Computed values

When an N vacancy near the interface of SiO2 on GaN(1-100) (1.7 Å into the GaN from interface 1, at a site bonded to 4 Ga) is calculated with r²SCAN (remark: one site in one model; one charge is only metastable; the defect moves or rebonds away from this site; the same calculation in HSE06 missed its lab check), the +1/0 trap level above the GaN valence band edge is 3.34 eV.
When interstitial H near the interface of Si3N4 on GaN(1-100) (3.4 Å into the amorphous Si3N4 from interface 2, bonded to 1 N at charge +1, bonded to 1 Si at charge -1) is calculated with HSE (remark: one site in one model; one charge is only metastable; not converged with the cell's size; this method missed its lab check), the +1/-1 trap level above the GaN valence band edge is 3.68 eV, the trap level (+1/-1) below EC of GaN is -0.47 eV, the (+1/-1) charge transition level above the a-Si3N4 VBM is 2.72 eV and the thermodynamic transition level (+1/-1), energy below the conduction band minimum of amorphous Si3N4 is 1.72 eV.
We ran r²SCAN on oxygen vacancy near the Al2SiO5/GaN(0001) interface (3.0 Å into amorphous Al2SiO5 from interface 1 (Ga face, (0001), of GaN against Al2SiO5), site bonded to 1 Al + 1 Si) (remark: one site in one model; one charge is only metastable; includes a wider rearrangement of the stack; not converged with the cell's size; a lower structure may be missing; the same calculation in HSE06 missed its lab check) and found that its +2/+1 trap level above the GaN valence band edge is 2.39 eV.
We ran TASK on the V_GaH_2 complex near the Al2O3/GaN(0001) interface (depth 3.4 Å in the GaN, Ga-polar (0001) face against Al2O3, interface 1) (remark: one site in one model; a metastable level in HSE06; includes a wider rearrangement of the stack; the same calculation in HSE06 missed its lab check) and found that its +2/+1 trap level above the GaN valence band edge is 1.28 eV.